We ran r2SCAN+rVV10 on the 121Sb Mössbauer effect in BaRuSb2 (Cmcm) and found that its ⟨δ⟩ relative to InSb is 0.41 mm/s.
When the 121Sb Mössbauer effect in AuLa2Ni3Sb4 (P-4m2) is calculated with r²SCAN, the ⟨δ⟩ relative to InSb is 1.06 mm/s.
We ran r²SCAN on the 121Sb Mössbauer effect in AuCa2Pd4Sb3 (P-4m2) and found that its ⟨δ⟩ relative to InSb is 1.24 mm/s.
We ran r2SCAN+rVV10 on the 121Sb Mössbauer effect in Sb2Tb (Cmce) and found that its ⟨δ⟩ relative to InSb is -0.40 mm/s.